* F diffusion along the Σ17 (530)[001] symmetric tilt grain boundary in bcc Mo: RPBE (remark: the same calculation in r2SCAN missed its lab check) energy penalty for substitutional occupancy by F relative to its most stable state there 0.00 eV, energy of the F interstitial relative to the lowest-energy F configuration there 0.07 eV